Q: What does r²SCAN give for orthorhombic Nb4Au intermetallic in Fmmm, orthorhombic?
A: The Drude plasma frequency is 5.61 eV, the RMS Fermi velocity is 4.85 ×10⁵ m/s, the product of resistivity and mean free path is 8.59 ×10⁻¹⁶ Ω m², the plasma frequency along the direction where it is lowest is 3.78 eV, the maximum plasma frequency is 6.73 eV and the ρ_0λ along the best axis is 5.80 ×10⁻¹⁶ Ω m².

Q: What does r²SCAN give for trigonal SrPdSbO6 in P312, trigonal?
A: The Drude plasma frequency is 0.83 eV, the RMS Fermi velocity is 0.77 ×10⁵ m/s, the product of resistivity and mean free path is 59.0 ×10⁻¹⁶ Ω m², the plasma frequency along the direction where it is lowest is 0.80 eV, the maximum plasma frequency is 0.88 eV and the ρ_0λ along the best axis is 54.5 ×10⁻¹⁶ Ω m².